First-principles data

At the r2SCAN on HSE06 geometries level, Al on Ga's site next to Mn on Ga's site in wurtzite GaN (P63mc) (charge +1, spin 3/2, about C1 symmetry, nucleus: Al with 4 N at 1.88 to 1.90 Å, part of the defect, 3.21 Å from the atom with the most spin) shows a spin density integrated over the atom's Voronoi cell of 0.014 electrons.

According to optB88-vdW//rev-vdW-DF2, Si2H6* → 2 SiH3* over Si-terminated tetragonal WSi2(112) bearing 18.5 W atoms/nm² (1.24 nm² cell) (remark: the same calculation in rev-vdW-DF2 missed its lab check on clean surfaces' barriers; an adsorbed state may be short-lived; the layer is metastable; only an estimate, as no saddle converged; a reactant or product has no intact minimum) has a reverse activation energy relative to the separately adsorbed products of 1.65 eV.